DFT results

| Formula | Space group | Case | Functional | net spin magnetization integrated over the cell [μB] | Largest on-site spin moment [μB] |
|---|---|---|---|---|---|
| ordered In0.25Al0.75N | Pm, monoclinic | neutral v_N center (site 3 of 8), 32-atom supercell | r2SCAN+D3(BJ) | 1 | 0.088 |
| MnAgIn2Te4 | I-42m | Re substituting for Mn, 1 in 4 | HSE12s | 15.07 | 4.684 |